Q: What does r2SCAN give for bismuth oxyselenide in Immm, #71 (on the lattice of Bi2O2S)?
A: The highest zone-centre vibration of the computed cell is 523.0 cm⁻¹.

Q: What does PBEsol give for ZnTe in F-43m?
A: The highest zone-centre vibration of the computed cell is 181.1 cm⁻¹.